Calculated properties

MgY3Zn4 (R-3m), In incorporated on the Mg sublattice, sublattice concentration 1/4 | vdW-DF3-opt2 | DOS within ~0.4 eV of EF 0.624 states/eV per atom
AuAg (P-6m2), Cd incorporated on the Au sublattice, doped with 8.33% cadmium | r²SCAN | DOS within ~0.4 eV of EF 0.225 states/eV per atom
MnFe2Si (Fm-3m), Ag incorporated on the Mn sublattice, sublattice concentration 1/8 | HLE17 | DOS within ~0.4 eV of EF 0.979 states/eV per atom | spin polarization ratio near the Fermi energy -54.11 % | M_tot per cell 52.47 Bohr magnetons | largest single-site spin moment (m_max) 3.080 Bohr magnetons
aluminium diboride (AlB2) (P6/mmm), Ir incorporated on the Al sublattice, sublattice concentration 1/24 | GGA-PBEsol | DOS within ~0.4 eV of EF 0.140 states/eV per atom